When an O atom (neighbours Ga at 1.84 Å (which has 4 O), Ga at 1.87 Å (5 O), In at 2.09 Å (5 O); 2.75 Å from the defect) at an O vacancy holding one H (charge +1; as H on metal; the missing O was bonded to 1 In, 1 Ga and 1 Zn; nearest metals Ga at 2.0 Å, In at 2.3 Å, Zn at 2.5 Å, Ga at 2.8 Å and Ga at 3.2 Å) in amorphous form of InGaZnO₄ is calculated with r2SCAN ΔSCF (remark: not checked against measurements; a learned potential made the glass; without the cell's charged background, about 0.2 eV higher per unit of positive charge), the core-level O 1s binding-energy shift (relative to its element's mean in the defect-free film) is 0.35 eV.